Calculated properties

- orthorhombic PdN$_{2}$Se in #63: r2SCAN+rVV10 (remark: elastically unstable) elastic constant C$_{11}$ 38.7 GPa, elastic constant C$_{12}$ 3.0 GPa, elastic constant C$_{13}$ 13.5 GPa, elastic constant C$_{22}$ 6.7 GPa, elastic constant C$_{23}$ 7.9 GPa, elastic constant C$_{33}$ 53.3 GPa
- orthorhombic Zr$_{2}$RhGe in #26: r2SCAN meta-GGA elastic constant C$_{44}$ 51.9 GPa, elastic constant C$_{55}$ 91.8 GPa, elastic constant C$_{66}$ 76.3 GPa